Simulation summary

[r2SCAN meta-GGA] Si2H2Cl4 (P21/c) (remark: doubtful: it includes the strain energy of another functional's geometry): E_f = -0.9 eV per atom
[DFT (PBEsol)] In4AlP4As (R3m, no. 160), -1% biaxial strain in the (11-20) plane: calculated direct band gap = 0.503 eV
[DD-PBE0] KAgC2 (P42/mmc, no. 131): calculated E_gap = 4.0 eV
[r2SCAN meta-GGA] Ca3SnO5 (I4/mcm, no. 140): calculated E_gap = 1.7 eV
[r2SCAN meta-GGA] MgP2 (Cmce, no. 64): E_f = -0.5 eV per atom
[r2SCAN meta-GGA] InAl3As2Bi2 (P3m1), on the lattice of InAl3As2Sb2: average nearest-neighbor distance = 2.569 Å, mean Bi-site bond distance (CN = 4) = 2.704 Å
[r2SCAN meta-GGA] BiMoN3 (Ama2, no. 40), -2% uniaxial strain along [100]: calculated E_gap = 0.8 eV
[r2SCAN meta-GGA] GeCSn6 (Cmm2, no. 35): E_f = 0.5 eV per atom